Calculated properties

r²SCAN+U predicts that FeGa2TeO8 [Cmmm] has a magnitude of the spin contribution to the iron magnetic moment in the presence of SOC of 3.56 μB.